compound & system & method & remark & atomic-sphere magnetic moment of the H2O group at t = 133.3 fs [μB] & atomic-sphere magnetic moment of the H2O group at t = 158.8 fs [μB] \\
\hline
free-OH-terminated a-SiO2, reconstructed, then dosed with HCl at 2.8 nm⁻² & recoil ejection of H2O from the surface, 0 K, 1.45 nm² cell, one trajectory, 1.018 eV kick of H2O as one unit along the outward surface normal, not covalently bound, O 0.83 Å beneath the topmost atom & r2SCAN molecular dynamics & may be off, as the trajectory didn't conserve energy well; a learned potential made the glass & 0.00 & 0.00 \\